Computed values

phonons at Γ and the response to a field (r²SCAN+rVV10) gives KAg2Cl3 [Immm] a ħω_po of 16 meV.
DFT-r2SCAN gives half-Heusler ScNiBi [F-43m] (temperature: 300, carriers: electrons, doping: 19) a ħω_po of 29 meV and a longitudinal modulus C_L as entered in AMSET of 181 GPa.